## clean m-ZrO2(-111), surface Zr atom (bonded to 6 O, and to Cl of the adsorbate; 1.3 Å below the adsorbate-free surface's top heavy atom) beside the adsorbed product of the step MoO2Cl2 → MoO2Cl* + Cl*, θ = 0.75 nm⁻²
HSE06 ΔSCF on r2SCAN+rVV10 geometries results
remark: its lab check passed, but had no case like this; the product may have lower forms; less sure for a transition metal in a compound
Zr 3d5/2 relative binding energy (substrate line set to zero): 0.04 eV